{"formula": "RbCdCl₃", "sg": "Pnma", "xc": "r2SCAN+rVV10", "minimum Cd–Cl interatomic distance [Å]": 2.52, "minimum Rb–Cl interatomic distance [Å]": 3.26}
{"formula": "Sc₆IrO₁₂", "sg": "R-3", "xc": "DFT-r2SCAN", "minimum Ir–O interatomic distance [Å]": 1.93, "minimum Sc–O interatomic distance [Å]": 2.04}
{"formula": "AgAlSe₂", "sg": "P-4m2", "xc": "r2SCAN+rVV10", "minimum Al–Se interatomic distance [Å]": 2.41, "minimum Ag–Se interatomic distance [Å]": 2.63}
{"formula": "Cu₂InBS₄", "sg": "I-4", "xc": "DFT-r2SCAN", "minimum B–S interatomic distance [Å]": 1.95, "minimum Cu–S interatomic distance [Å]": 2.28, "minimum In–S interatomic distance [Å]": 2.47}
{"formula": "MnTe₂", "sg": "Pnnm", "xc": "DFT-r2SCAN", "smallest tellurium–tellurium separation d_min [Å]": 2.79, "minimum Mn–Te interatomic distance [Å]": 2.86}
{"formula": "BaCaZnAs₂", "sg": "Cmc2₁", "xc": "r2SCAN+rVV10", "minimum Zn–As interatomic distance [Å]": 2.55, "minimum Ca–As interatomic distance [Å]": 2.91, "minimum Ba–As interatomic distance [Å]": 3.26}
{"formula": "pyrochlore Y₂Ge₂O₇", "xc": "DFT-r2SCAN", "minimum Ge–O interatomic distance [Å]": 1.91, "minimum Y–O interatomic distance [Å]": 2.15}
{"formula": "KGe₃TaO₉", "sg": "P-6c2", "xc": "DFT-r2SCAN", "minimum Ge–O interatomic distance [Å]": 1.73, "minimum Ta–O interatomic distance [Å]": 1.97, "minimum K–O interatomic distance [Å]": 2.93}